1. Sr2MgTeO6 (C2/m), (11-1) surface: r2SCAN+rVV10 surface energy σ 1.59 J/m²
2. Cr5Si3 (I4/mcm), (001) surface, no spin: DFT (PBEsol) surface energy σ 2.74 J/m²
3. tetragonal potassium aluminate (KAlO₂) (No. 122), (112) surface: r2SCAN+rVV10 surface energy σ 1.55 J/m²
4. orthorhombic VNbP(112) slab (No. 62): DFT (r2SCAN) surface energy σ 2.07 J/m²